DFT results

clean (100) surface of TiN, Zn atom (in C2H5Zn; bonded to C, and to 2 Ti of the surface) of the adsorbed product of the step ZnEt2 → ZnEt* + Et*, surface coverage 0.86 nm⁻² by PBEsol ΔSCF on r²SCAN+rVV10 geometries (remark: not checked against measurements; the product may have lower forms) → work-function-corrected Zn 2p3/2 core-level shift relative to Zn bonded to 2 C in gaseous ZnEt2 (adsorbate-free surface Φ added) -4.12 eV